Formula & Symmetry & System & Method & Remark & ²⁹Si principal hyperfine coupling constant (smallest in magnitude) [MHz] & Middle principal silicon-29 HFC value by magnitude [MHz] & Largest-magnitude principal component of A(²⁹Si) [MHz] \\
\hline
4H-SiC & - & carbon–magnesium complex (C_Si–Mg_Si), 4H polytype, charge -1, spin 1/2, on the quasi-cubic site of Si and the quasi-cubic site of Si, about C1 symmetry, nucleus: Si with 4 C at 1.87 to 1.92 Å, 4.29 Å from the atom with the most spin & DFT-HSE06 & the isotropic part lacks core polarization & -1.69 & -2.09 & -11.9 \\
Si & - & zinc–cobalt complex (Zn_Si–Co_i), charge -1, spin 1, about C3v symmetry, nucleus: Si with 4 Si at 2.36 to 2.39 Å and 1 Co at 2.78 Å, 2.78 Å from the atom with the most spin, mean of 3 alike & DFT-HSE06 & the isotropic part lacks core polarization & -10.8 & -11.7 & -13.1 \\
β-Si3N4 & P6_3/m, no. 176 & substitutional silver on the silicon site (Ag_Si), charge -1, spin 1, about Cs symmetry, nucleus: Si with 4 N at 1.64 to 1.75 Å, 3.0 Å from the atom with the most spin, mean of 2 alike & DFT-HSE06 & the isotropic part lacks core polarization & 2.97 & 3.84 & 4.17 \\